r2SCAN meta-GGA run on Tl3SrZn2F9 (P-3m1) finished: effective mass of electrons = 0.51 mₑ
HSE06 hybrid DFT run on Rb3La2PuSe6 (C2/m) finished: theoretical minimum direct band gap = 2.81 eV
r2SCAN+rVV10 run on NiRhSe4 (P2/m) finished: distance between the nearest nickel and selenium atoms = 2.38 Å, distance between the nearest rhodium and selenium atoms = 2.45 Å
r2SCAN meta-GGA run on Ti4ZnSnN2 (P-6m2) finished: EFG Vzz (Zn) = -9.51 ×10²¹ V/m², EFG asymmetry parameter η at the Zn site = 0.00, size of the Zn NMR quadrupolar coupling CQ = 28.1 MHz, highest ν_NQR(Zn) = 8.42 MHz, EFG Vzz (Sn) = -26.6 ×10²¹ V/m², EFG asymmetry parameter η at the Sn site = 0.00
r2SCAN meta-GGA run on Tl2PbRuF8 (P2/m) finished: effective mass of electrons = 37.00 mₑ
r2SCAN+rVV10 run on LiGa4I5 (I4) finished: valence-band hole effective mass within the ab plane = 0.63 mₑ, hole effective mass along the c axis = 0.35 mₑ
r2SCAN meta-GGA run on W2OsB2 (Pnnm) finished: ε1 at 633 nm = -0.97, optical dielectric constant (imaginary part, 633 nm) = 29
r2SCAN meta-GGA run on CaSc3Al8 (P3m1) finished: shortest Al–Al bond length = 2.63 Å, distance between the nearest scandium and aluminum atoms = 3.13 Å, distance between the nearest calcium and aluminum atoms = 3.17 Å
r2SCAN meta-GGA run on Hf3ZrN2 (C2/m) finished: modulus of elasticity in shear = 99.3 GPa, elastic modulus (E) = 251 GPa, Poisson ratio = 0.27, calculated density = 11.5 g/cm³, bulk modulus = 179 GPa, universal anisotropy index (5G_V/GR + KV/KR − 6) = 1.3
r2SCAN meta-GGA run on ScTiSnN (P63mc) finished: optical reflectivity R at 450 nm = 49 %, optical reflectivity R at 550 nm = 49 %, optical reflectivity R at 633 nm = 52 %, optical reflectivity R at 650 nm = 53 %
r2SCAN meta-GGA run on K2CdPb (Cmcm) finished: average K Bader charge = 0.72 e, average Cd Bader charge = -0.29 e, average Pb Bader charge = -1.16 e
r2SCAN meta-GGA run on NbRh4Ga3 (Pmma) finished: free-carrier plasma energy without interband screening = 3.07 eV, minimum unscreened ħω_p over polarizations = 1.77 eV, lowest plasmon energy = 18.18 eV, solar absorptance of an opaque sample = 46 %, visible light transmittance of a 10 nm film = 24 %, width of the energy range where the principal components of Re ε differ in sign = 0.00 eV